DFT results

crystal & system & theory & remark & Gibbs free energy rise ΔG (25 °C, between the two barrier-defining points of ωB97M-V) [kJ mol⁻¹] \\
\hline
aqueous cleavage of the Si-Si bond of SiF3-SiH2CH3 (a cluster model of carbon-doped silicon) by OH⁻ & explicit solvation by 3 further H2O, 1 mol dm⁻³ etchant, by an associative mechanism & B3LYP-D4/C-PCM & this method missed its lab check & 111.3 \\
the aqueous cleavage of the Si-N bond of Si(NHSiH3)2F-NHSiH3 (a cluster model of silicon nitride) by water (helped by acetic acid) & 3 further explicit waters, etchant at 1 mol/L, associative path & B3LYP-D4/C-PCM & this method missed its lab check; ωB97M-V's Si-N barriers are far below those from measured etch rates & 47.1 \\